Computed values

r2SCAN+rVV10 gives a surface Al atom (bonded to 7 Al, and to O of the adsorbate; 0.3 Å above the adsorbate-free surface's top heavy atom) beside intact adsorbed RuO4 on clean Al(111) (surface concentration Γ = 0.91 nm⁻²) (remark: at best metastable, as a reacted form is lower) a length of the shortest aluminum–aluminum bond of 2.77 Å, a max. Al-Al bond distance of 2.97 Å and an Al–O bond length to the adsorbate of 1.76 Å.